compound  space group  system  functional  remark  result
interstitial H near the interface of amorphous SiO2 on β-Ga2O3(-201)  -  5.2 Å into the β-Ga2O3 from interface 2, bonded to 1 O at charge +1, bonded to 2 Ga at charge -1, Fermi level at the VBM of β-Ga2O3, against H2 molecules  DFT-HSE06  one site in one model; not checked against measurements  E_f (q = -1) 5.08 eV
wurtzite AlN  P63mc  C on Al's site, charge -1, C relaxed off the site  PBEsol (partly with r²SCAN force constants) + T-matrix  not checked against measurements; the defect's scattering is probably a little low; a charged defect's resonance can depend on the cell's size  lowest resonance frequency of phonon scattering from scattering phase shifts, sharp and broad resonances alike 6.0 THz
α-cristobalite SiO2(101) slab bearing 4.9 single silanols (≡Si-OH) per square nanometer of surface  -  band of the O-H stretch of OH bonded to Si (one mode per cell) at the reacting site before the step B-O-H* + Hf(NMe2)4 → B-O-Hf(NMe2)3* + HNMe2 (earlier: BCl3 binds at O-H and loses Cl as HCl, then H2O replaces the grafted group's Cl with OH, releasing HCl (twice)), cell area 1.6 nm²  DFT-PBEsol  not checked against measurements; rough, from few k-points  absolute IR intensity A per cell (E ∥ surface, both directions summed) 170 km/mol
MgO  Fm-3m  Ti on Mg's site next to a vacancy of O, charge +1, spin 1/2, about C2v symmetry, nucleus: Ti with 5 O at 2.01 to 2.13 Å, part of the defect and with the most spin  DFT-HSE06  not checked against measurements  C_Q(⁴⁷Ti) 21.7 MHz; EFG asymmetry parameter η 0.59
Cl diffusion along the coincidence interface of Cu(111) with two sheets of graphene  -  matched at 12:13 surface cells, rotated by 16.1°, graphene strained by -1.5% and -1.5%  r²SCAN+rVV10  the same calculation in r2SCAN missed its lab check; an idealized interface  migration energy of the Cl–vacancy pair on Cu sites along [-101] 0.79 eV; migration energy of the Cl–vacancy pair on Cu sites along [1-21] 0.79 eV; E_m of the Cl interstitial/interstitialcy along [-101] 0.22 eV; E_m of the Cl interstitial/interstitialcy along [1-21] 0.22 eV
dimolybdenum carbide  Pbcn, No. 60  Fe atom occupying a Mo lattice site  optB86b-vdW on r²SCAN geometries  not checked against measurements  solution energy of Fe relative to bulk Fe and bulk Mo 0.89 eV
β-gallium oxide  C2/m, No. 12  complex formed by a F atom occupying an O lattice site and a Fe atom occupying a Ga lattice site, charge 0, spin 2, on the O site with 3 Ga at a mean 1.91 Å and the Ga site with 6 O at a mean 2.00 Å, about C1 symmetry, nucleus: O with 3 Ga at 1.84 to 2.03 Å and 1 Fe at 2.13 Å, 2.13 Å from the atom with the most spin  DFT-HSE06  the sign means little, as η is near 1  electric quadrupole interaction constant eQV_zz/h of O-17 3.16 MHz; EFG asymmetry parameter η 0.97
an O vacancy with added 2 H near the interface of amorphous HfO2 on amorphous SiO2  -  5.5 Å into the amorphous SiO2 from interface 1  HISS  one site in one model; the passivant doesn't stay bonded at the defect; its depth differs with its charge; the same calculation in HSE06 missed its lab check  +4/+2 CTL referenced to the VBM of amorphous HfO2 1.19 eV; +2/0 CTL referenced to the VBM of amorphous HfO2 3.30 eV
the aqueous cleavage of the Ga-O bond of Ga(OH)2(H2O)-OIn(OH)2(H2O) (a cluster model of an oxide of In, Ga, Zn or Sn, such as IGZO or ITO) by H2O2 (keeping its O-O bond)  -  3 further explicit waters, etchant at 1 mol/L, a path on which the metal first binds the new group  PBE0-D3(BJ)/SMD//B3LYP-D4  this method missed its lab check; the change with temperature is unreliable; the metal has fewer neighbors than in many solids, so may react far more easily than its film; the metal may hold too few waters; ωB97M-V's barriers on metals are below measured ones; forms with a further bridge, which can be much lower, were left out  decadic logarithm of the Eyring–Polanyi rate per bond in s⁻¹ at 80 °C with etchant at 1 mol dm⁻³ 6.0
As_Al near the Al2O3/In0.5Ga0.5As(001) heterointerface on the cation-terminated face  -  2.1 Å into the amorphous Al2O3 from interface 1, the upper cation-terminated (001) face of In0.5Ga0.5As against Al2O3, at a site bonded to 6 O, Fermi level at the VBM of In0.5Ga0.5As, against grey As and fcc Al  DFT-r2SCAN  one site in one model; not checked against measurements  E_f (q = +2) 6.56 eV; E_f (q = +1) 6.89 eV
Ge(100)-(2×1) with one OH and one H per dimer, all OH on the same side of the dimer row  -  reaction O-H* + SiH2Cl2 → O-SiH2Cl* + HCl (first ligand exchange), 1.28 nm² surface cell  RPBE//r²SCAN+rVV10  not checked against measurements  adsorption energy of the reactant before it reacts (negative values mean binding) 0.39 eV; energy of reaction between isolated reactants and isolated products 0.17 eV; best-site reaction energy including product desorption, from separated reactants to separated products (best of the sites found) 0.17 eV; energy of reaction from isolated reactants to adsorbed products, before any product desorbs 0.29 eV; energy of desorption of the gaseous product -0.12 eV
ordered In0.75Al0.25As  P-43m, No. 215  Gd atom occupying an Al lattice site, ordered phase of the alloy  DD-RSH-CAM  -  shortest Gd–As separation, defect charge 0 2.79 Å; Gd dopant offset from the lattice site at q = 0 0.04 Å
ordered Sc0.125Al0.875N  Cm, No. 8  Bi atom occupying an Al lattice site, ordered-alloy cell, site 2a, N coordination number 4, mean interatomic distance to these N atoms 1.91 Å  r²SCAN with HSE06 band edges  -  ZPL position for electron capture by a center of charge +1 3.01 eV; E_rel (e⁻ capture at q = +1) 0.61 eV; average phonon energy for electron capture in charge state +1 76 meV; lower bound on the electron–phonon coupling strength (Huang–Rhys S) for electron capture at defect charge +1 8.1; classical CC-diagram barrier to nonradiative electron trapping by a defect of charge +1 2.37 eV; PL FWHM (300 K, electron capture, initial charge +1) 0.53 eV
m-hafnium oxide  -  complex formed by a C atom occupying an O lattice site and a Sc atom occupying a Hf lattice site, charge +2, spin 1/2, on the O site with 3 Hf at a mean 2.08 Å, about C1 symmetry, nucleus: Hf with 7 O at 2.07 to 2.21 Å, 2.9 Å from the atom with the most spin  r²SCAN on HSE06 geometries  the isotropic part lacks core polarization  isotropic component of the ¹⁷⁷Hf hyperfine tensor 18.0 MHz; ¹⁷⁷Hf anisotropic hyperfine parameter b (A∥ = a + 2b) 1.91 MHz
initially bare diamond(100), with symmetric dimers (2×1), after adsorbing 15.8 HF per nm²  -  removal of one surface atom as CF2(g), 1.01 nm² surface cell  RPBE//r²SCAN+rVV10  not checked against measurements; an upper bound; r2SCAN+rVV10's magnetism here may be an artefact  lowest removal energy found among the sites, with any ligands supplied by the surface 5.00 eV
reaction Rh(CH2CHCHCH2)(Cp)* → Rh(Cp)* + CH2CHCHCH2* on Rh(111) precovered with 12.7 H per nm²  -  surface cell area 1.57 nm²  RPBE//rev-vdW-DF2  no saddle was found on the path  barrier along the proposed path, relative to the gas-phase reactant 1.63 eV
amorphous mixed oxide of indium, gallium and zinc in the atomic proportions 3:2:1  -  In atom (bonded to 5 O; 3.85 Å from the defect) at an O vacancy (charge 0; the missing O was bonded to 2 In, 1 Ga and 1 Zn; nearest metals Ga at 1.5 Å, In at 2.1 Å, In at 2.6 Å, Zn at 2.9 Å and Zn at 3.0 Å)  LAK on r²SCAN geometries  such values missed their lab check, which had only other elements; a learned potential made the glass  nuclear quadrupole interaction constant C_Q(¹¹⁵In) 187 MHz
bare wurtzite ZnO(10-10) surface  -  surface Zn atom (bonded to 3 O, and to C of the adsorbate; 0.3 Å above the adsorbate-free surface's top heavy atom) beside the adsorbed product of the step InMe3 → InMe2* + Me*, at a coverage of 0.75/nm²  PBEsol ΔSCF on r²SCAN+rVV10 geometries  its lab check passed, but had no case like this; its calibration, in a metal, may not carry over; the product may have lower forms  Zn 2p3/2 core-level binding energy (CLBE, from the surface's pre-adsorption vacuum level, aligned to one measured peak) 1025.81 eV
the aqueous cleavage of the Y-O bond of YF2(H2O)-OY(OH)2(H2O) (a cluster model of Y2O3) by HF with H3O⁺  -  3 further explicit waters, etchant at 1 mol/L, its parts already together, a path on which the metal first binds the new group  r²SCAN-D4/SMD//B3LYP-D4  this method missed its lab check; includes the metal's uptake of water; the metal may hold too few waters; forms with a further bridge, which can be much lower, were left out  Gibbs free energy of the reactant complex relative to the separated reactants at 25 °C -187.1 kJ/mol; free energy of the Y–F bond-forming transition state TS1 relative to the isolated reactants at 25 °C -166.5 kJ/mol; Gibbs free energy of the product complex relative to the separated reactants at 25 °C -189.2 kJ/mol
ZrO2 in the tetragonal P42/nmc phase with 6.25% germanium and 6.25% cerium substitution on the cation sublattice  -  unstressed, disorder represented by a single Zr28Ge2Ce2O64 quasirandom cell  DFT-PBEsol  the same calculation in r2SCAN+rVV10 missed its lab check  energy relative to the polar orthorhombic Pca2_1 phase -53.4 meV per formula unit
GaAlAs2 (space group P-4m2) in which Zn replaces 3.12% of the Ga atoms (3.4×10²⁰ cm⁻³)  -  ordered alloy, neutral dopants in a periodic supercell, undoped r2SCAN lattice parameters, without SOC  LAK on r²SCAN geometries  the same calculation in HSE06 missed its lab check  computed bandgap shift of the undoped host with the same number of holes and a uniform compensating background 0.004 eV; blue shift of the absorption edge of the undoped host at the same hole concentration in jellium 0.156 eV; optical effective mass m*_opt of the dopant-free host with as many holes and a uniform neutralizing background 0.484 m0; unscreened free-carrier plasma energy of the dopant-free host under p-type jellium doping to the same carrier concentration 0.988 eV
surface reaction Si2H6_ad → SiH3SiH2_ad + H_ad on Si-terminated WSi2(112) (tetragonal phase) in the presence of 8.0 coadsorbed Cl per nm²  -  surface cell area 1.24 nm²  harmonic transition-state theory on rev-vdW-DF2  this method missed its lab check on clean surfaces' barriers; the layer has a lower arrangement that the search missed; the saddle has no imaginary mode on a rigid slab; the surface itself rearranges; may include a further rebuilding of the surface; any barrier to entering the layer is left out  log10 of the probability of reaction per impinging gas molecule at 300 °C, provided the layer does not block it -7.0
gas-phase dissociative electron attachment e⁻ + BMe2(SiMe3) → BMe2⁻ + SiMe3  -  -  CCSD(T)//ωB97X-D3(BJ)  not checked against measurements  0 K thermochemical threshold energy 3.50 eV
niobium trialuminide  I4/mmm, No. 139  D0₂₂ lattice compressed along [100] under uniaxial stress, transverse and shear stresses relaxed  RPBE  -  compressive true stress σ_true at 0.8% compressive strain 1.61 GPa; compressive true stress σ_true at 2% compressive strain 4.06 GPa; compressive true stress σ_true at 4% compressive strain 8.21 GPa; compressive true stress σ_true at 6% compressive strain 12.3 GPa; compressive true stress σ_true at 8% compressive strain 16.1 GPa; compressive true stress σ_true at 10% compressive strain 19.3 GPa